Simulation summary

Compound  System  Theory  Remark  Energy of adsorption, negative when adsorption is favorable [eV]
ZnEt2 adsorbed on amorphous SiO2 with 2.1 OSiMe3 and 2.1 OH per nm²  coverage 0.69 per nm², intact  RPBE-D3//r2SCAN+rVV10  not checked against measurements; one small patch, and a learned potential made the glass; the surface is metastable, as it has a lower form  -0.77
phenol adsorbed on bare Mo(110)  0.89 intact molecules per nm²  vdW-DF2  the same calculation in r2SCAN+rVV10 missed its lab check  -0.95